With LDA on r2SCAN+rVV10 geometries, we obtain for germanium substituted on the zirconium site at the 180° domain wall on (010) in ferroelectric Pca2_1 ZrO<sub>2</sub> (tetragonal mode preserved across the wall, polar layers in registry, charge state 0, defect at (0, 0, 0) in the nonpolar parent cell, one defect per 54 Å² of wall, wall motion with O remaining inside its cation tetrahedron) (remark: not checked against measurements; the wall slides freely from some places; may be far too low, as this method favours a form midway through the step) a barrier for the wall to step through the defect (easier direction) of 0.082 eV and a barrier for the wall to step through the defect (harder direction) of 0.295 eV.
With LDA on r2SCAN+rVV10 geometries, we obtain for a vacancy of O at the 180° domain wall on (010) in polar orthorhombic (Pca21) ZrO2 (with the tetragonal pattern kept and the polar layers in register, charge 0, defect at (0.25, 0.75, 0.25) of the non-polar parent's cell, 3-fold O site, one defect per 54 Å² of wall, wall moving with oxygen staying in its cation tetrahedron) (remark: not checked against measurements; may be far too low, as this method favours a form midway through the step) a barrier for the wall to step through the defect (easier direction) of 0.031 eV, a barrier for the wall to step through the defect (harder direction) of 0.084 eV and a barrier for the same area of wall without the defect of 0.174 eV.